Calculated properties

crystal & system & method & phonon thermal conductivity [W m-1 K-1] & k$_L$ (no isotope scattering) [W m-1 K-1] & κ$_{ph}$ with boundary scattering for 100 nm grains [W m-1 K-1] & lattice component of thermal diffusivity [mm²/s] & isochoric heat capacity Cv [MJ/(m³ K)] & heat-capacity-weighted anharmonic linewidth (% of frequency) \\
\hline
berthierite (FeSb$_2$S$_4$) & T = 300 K & r2SCAN meta-GGA & 1.3 & 1.3 & 1.0 & 0.75 & 1.73 & 4.6 \\